Simulation summary

Formula; Space group; Theory; Mean atomic volume [Å³/atom]
Sb2TlO4F; C2/m; r2SCAN meta-GGA; 14.5
Sr3Ga2SnGe; Imm2; r²SCAN+SOC; 29.2
Al2NP; Pmc21; r2SCAN meta-GGA; 14.7
SrIrZn; P-6m2; DFT (PBEsol); 22.2